According to r2SCAN+rVV10, a Cl atom (in Cl3Ti; bonded to Ti) of the adsorbed product of the step O-H* + TiCl4 → O-TiCl3* + HCl on hydroxylated (1̄11) face of monoclinic-phase ZrO₂ bearing 4.5 bridging OH groups per square nanometer (coverage 0.75 per nm²) (remark: the product may have lower forms) has a bond length Cl-Ti of 2.25 Å and a height above the adsorbate-free surface's top heavy atom of 3.4 Å.